- gaseous NiCpH, name: (cyclopentadienyl)hydridonickel: binary-encounter-Bethe (BEB) theory on G0W0 levels//ωB97X-D3(BJ) (remark: not checked against measurements) electron-impact ionization rate constant (Maxwellian EEDF, Te = 2 eV) 5.3e-16 m³/s, electron-impact ionization rate constant (Maxwellian EEDF, Te = 3 eV) 3.7e-15 m³/s, electron-impact ionization rate constant (Maxwellian EEDF, Te = 5 eV) 2.1e-14 m³/s, electron-impact ionization rate constant (Maxwellian EEDF, Te = 10 eV) 1e-13 m³/s
- thermal ALD of CuAl on Al/Cu-terminated η2-CuAl(001) (axes b < c < a) from Cu(hfac)(cod), then Al(N(CH3)2)3, then H2, doses: 10 Pa for 2 s then 100 Pa for 10 s then 100 Pa for 10 s, with 5 s purges, cod: 1,5-cyclooctadiene, hfac: hexafluoroacetylacetonate: a mean-field microkinetic model on RPBE//rev-vdW-DF2 (worse than guessing on published processes) (remark: this model missed its lab check; the precursor already loosens a ligand as it lands; the model has no sink for the precursor's carbon, so any that stays limits growth; saturation is unsure, as dense layers rebuild the surface; no growth of CuAl, with solid Al2O3 favoured; that may be false, as this functional puts deposition too far uphill; the co-reactant alone keeps depositing its own metal; not yet steady) net Al growth per cycle at 200 °C -0.064 atoms/nm², net Cu growth per cycle at 200 °C -0.027 atoms/nm²
- the reaction HCOOH* → HCO* + OH* on Ir(111) precovered with 1.9 (EtCp) per nm², 1.61 nm² cell: rev-vdW-DF2 transition-state C–O bond length for the bond being broken 1.91 Å, abs(ν_imag) at the TS, rigid slab 244 cm⁻¹, net adsorbate charge at the transition state from Bader analysis -0.69 e, ΔE_ZPE‡ for the forward reaction -0.02 eV
- bare Mo(110), band of the symmetric C-H stretch of CH3 bonded to three Mo (one mode per cell) at the reacting site after the step AlMe3 → AlMe2* + Me*, 1.1 nm² cell: rev-vdW-DF2 (remark: the product may have lower forms) mean internuclear distance r of the bonds taking part in the stretch 1.129 Å
- monoclinic hafnia in #14, pair made of substitutional Al on the Hf site and substitutional Nb on the Hf site, charge -1, spin 1/2, about C1 symmetry, nucleus: Al with 6 O at 1.85 to 2.11 Å, part of the defect, 3.77 Å from the atom with the most spin: r2SCAN on HSE06 geometries (remark: the isotropic part lacks core polarization) ²⁷Al isotropic hyperfine coupling constant 3.08 MHz, ²⁷Al anisotropic hyperfine constant b (A∥ = a + 2b) 0.48 MHz
- non-crystalline In-Ga oxide of metal composition In:Ga = 1:5, O atom (bonded to 2 In and 1 Ga; 3.83 Å from the defect) at an O vacancy (charge +2; the missing O was bonded to 1 In and 2 Ga; nearest metals Ga at 2.2 Å, Ga at 2.4 Å, Ga at 2.8 Å, Ga at 2.8 Å and In at 2.9 Å): LAK on r2SCAN geometries (remark: such values missed their lab check; a learned potential made the glass) NQCC C_Q for ¹⁷O 4.76 MHz
- a Si vacancy near the interface of Al2O3 on Si(001), 4.6 Å into the Si from interface 1, the upper (001) face of Si against Al2O3, at a site bonded to 4 Si: HSE06 (remark: one site in one model; one charge is only metastable; a nearby site is lower; a lower state of another sort isn't counted; includes a wider rearrangement of the stack; not converged with the cell's size; this method missed its lab check) +1/0 CTL with respect to the VBM of Si -0.15 eV, E_CBM(Si) − ε(+1/0) 1.28 eV, (+1/0) charge transition level above the VBM of amorphous Al2O3 2.05 eV, conduction band minimum of amorphous Al2O3 minus the (+1/0) charge transition level 3.39 eV
- gaseous Mo(CH3)3F3: ωB97X-D3(BJ) net dipole moment 2.91 D
- CH3CH2OH coadsorbed with acac on Rh(111) (acac preadsorbed at 1.9 nm⁻²), 1.57 nm² cell, acac: acetylacetonate: r2SCAN+rVV10//rev-vdW-DF2 (remark: the same calculation in rev-vdW-DF2 missed its lab check on clean surfaces; the slab's lower magnetic state isn't used; the clean surface's cell may differ in width) ΔE_ads relative to the clean surface (positive = weaker adsorption) -0.17 eV
- the aqueous cleavage of the Si-Cl bond of Si(SiH3)3-Cl (a cluster model of silicon after a halogen's etch) by OH⁻, 4 further explicit waters, etchant at 1 mol/L, an alternative to the lowest path found, direct path with no adduct: ωB97M-V/C-PCM//B3LYP-D4 (remark: this method missed its lab check; rough, as a constrained structure stands in for a saddle) Gibbs energy of activation at 25 °C taken as the largest increase from the reactants or any preceding minimum 33.9 kJ mol⁻¹
- Si₂Ge≡Si• centre near the HfO2/SiO2/Si0.5Ge0.5(001) interface, Si0.5Ge0.5 pseudomorphically strained to Si, 0.6 Å into the Si0.5Ge0.5 from interface 4, the lower (001) face of Si0.5Ge0.5 against SiO2, total charge +1, reaction: Si-H + H on an anion → bare Si + H2: HISS (remark: one path at one site in one model; the reactants have a lower arrangement; the same calculation in HSE06 missed its lab check) initial state (IS) energy with the zero set at the noninteracting neutral dangling bond, gas-phase H2 and Si0.5Ge0.5 valence-band-edge hole -0.49 eV
- 3C-silicon carbide in #216, substitutional B on the C site, spin state with total moment 2 μB for defect charge +1 and 1 μB for defect charge 0: r²SCAN (remark: one charge would lose its carrier to a band; from an extrapolated curve; such barriers missed their lab check, and real ones can be far lower) classical barrier to hole trapping by the defect in charge state 0, from configuration-coordinate curves 0.04 eV, hole capture barrier from Marcus theory (initial charge state 0) 0.05 eV
- α-Ga2O3 (R-3c) doped with Ce on 3.12% of the Ga sites (1.3×10²¹ cm⁻³), neutral dopants on a regular lattice, r2SCAN cell of the dopant-free crystal, SOC off: HSE06 on r2SCAN geometries (remark: not checked against measurements; the valence band edge is ill-defined) energy of the lowest majority-spin VBM-derived level relative to the undoped VBM -0.054 eV, spectral weight of the lowest majority-spin VBM-derived level 26 %, shift due to doping of the second-lowest majority-spin level arising from the splitting of the valence band maximum (VBM) -0.011 eV, VBM spectral weight in the second lowest of its split levels (majority spin) 39 %, energy shift on doping of the third-lowest valence-band-edge state, majority spin 0.035 eV, majority-spin spectral weight of the third-lowest level of the split top of the valence band 20 %
- monoclinic (P21/c) Hf0.5Zr0.5O2 with Y on 6.25% of the cation sites and W on 3.12% of the cation sites, stress-free, one quasi-random Zr15Hf14Y2WO64 cell: GGA-PBEsol (remark: not checked against measurements) relative energy with respect to the ferroelectric Pca2_1 phase -48.1 meV per formula unit
- zircon (ZrSiO4), pair made of substitutional F on the O site and a vacancy on the O sublattice, ground-state structure at each charge state q: DD-r2SCAN (remark: not checked against measurements) algebraically smallest eigenvalue of Pij, the elastic dipole tensor, in the -1 charge state with EF at the valence-band edge (positive if the crystal expands) -3.5 eV, P2 (principal elastic dipole components ordered P1 ≤ P2 ≤ P3, positive = expansive), q = -1, EF = E_VBM -1.8 eV, maximum eigenvalue of the elastic dipole tensor Pij for q = -1 and EF = E_VBM (positive = expansive) 5.1 eV
- amorphous InGaZnO_x (In/Ga/Zn molar ratio 2/3/1), O atom (bonded to 2 Ga and 1 Zn; 3.78 Å from the defect) at an O vacancy with one H 2.6 Å away (charge -1; as H on metal; the missing O was bonded to 3 In; the metals nearest to the vacant site are In at 1.5 Å, In at 2.0 Å, In at 2.3 Å, Ga at 3.1 Å and Zn at 3.2 Å): r²SCAN (remark: such values missed their lab check; a learned potential made the glass; metals trap two of the electrons, and in HSE06 such forms are almost never as stable as charge +1) NQCC C_Q for ¹⁷O 4.47 MHz, EFG asymmetry parameter η 0.76
- diplatinum silicide in #139, N interstitial defect: r²SCAN (remark: not checked against measurements) ΔEf relative to the most stable N site (Pt-rich limit set by E_f = 0 for a native defect) 0.26 eV
- Si_Al point defect close to the interface of amorphous Al2O3 on amorphous SiO2, at a depth of 1.0 Å in amorphous Al2O3 from interface 2, 4-fold coordinated by O: TASK (remark: one site in one model; a metastable level in HSE06; the same calculation in HSE06 missed its lab check) (0/-1) charge transition level above the VBM of amorphous Al2O3 4.77 eV
- clean W(110), N atom (in C2H6N; bonded to 2 C, and to 2 W of the surface) of reacted Ta(NMe2)5 (split into C8H24N4Ta (on W) and C2H6N (on W)), θ = 0.88 nm⁻²: r2SCAN ΔSCF on r2SCAN+rVV10 geometries (remark: not checked against measurements; other products may be lower) core-level N 1s binding-energy shift (relative to N bonded to 2 C and Ta in gaseous Ta(NMe2)5, a mean over 5 such atoms, after adding the adsorbate-free surface's work function) 0.98 eV, initial-state part of the N 1s shift (relative to N bonded to 2 C and Ta in gaseous Ta(NMe2)5, a mean over 5 such atoms, after adding the adsorbate-free surface's work function) 3.18 eV, final-state (screening) part of the N 1s shift (relative to N bonded to 2 C and Ta in gaseous Ta(NMe2)5, a mean over 5 such atoms, after adding the adsorbate-free surface's work function) -2.20 eV
- ordered Hf0.5Zr0.5O2 in #7, pair made of substitutional Sc on the Hf site and substitutional Y on the Hf site, polar orthorhombic phase, Hf and Zr in alternate (001) planes, charge -1, spin 1/2, about C1 symmetry, nucleus: O with 1 Sc at 2.05 Å, 1 Zr at 2.14 Å, 1 O at 2.33 Å and 1 Y at 2.43 Å, with the most spin: HSE06 (remark: this charge is never the stable one) isotropic ¹⁷O hyperfine constant A_iso -50.4 MHz, ¹⁷O anisotropic hfi parameter (A∥ − a)/2 -86.1 MHz, CQ(¹⁷O) -9.60 MHz, EFG asymmetry parameter η 0.28, atomic spin population (Voronoi partitioning) 0.556 electrons, site-projected net spin of s character (PAW sphere) 0.010 electrons
- otherwise clean (10-10)-oriented GaN surface, reaction NH3(g) + C2H5* → NH2* + C2H6(g) (exchange with a surface group; the molecule's H atom bonds to the surface group's C atom, and the rest of the molecule stays on the surface) at a surface Ga atom, with an H-terminated N neighbour, 1.32 nm² supercell: rev-vdW-DF2//r2SCAN+rVV10 (remark: not checked against measurements) adsorption energy prior to reaction, negative for binding -1.52 eV, energy of the separated products relative to the separated reactants -0.46 eV, ΔE_rxn from the separated reactants to the adsorbed products, prior to desorption -0.19 eV
- rutile tin dioxide, substitutional N on the O site, spin state with total moment 2 μB for defect charge +3 and 1 μB for defect charge +2: DD-r2SCAN (remark: it has rearranged away from the named sites; one charge is never the lowest (negative U); such values missed their lab check) classical (Franck-Condon) emission energy for radiative electron capture at charge +3 0.97 eV, vertical photoionization energy for hole emission from charge state +3 3.02 eV
- gas-phase dissociative ionization e⁻ + LaCl2(SMe) → LaCl2 + SMe⁺ (rearranged) + 2 e⁻: B2GP-PLYP-D3(BJ)//ωB97X-D3(BJ) (remark: not checked against measurements) thermochemical onset at 0 K 11.63 eV
- a-GeSe2, one HCl molecule, TS geometry at one supercell's bottleneck, centred 2.19 Å from the nearest atom of the empty host, with a closest H–Se contact of 2.04 Å: r2SCAN+rVV10 (remark: a learned potential made the glass) total Bader charge of the molecule -0.11 e, molecular bond length 1.334 Å, max. glass-atom displacement 1.35 Å, deformation energy of the glass 0.54 eV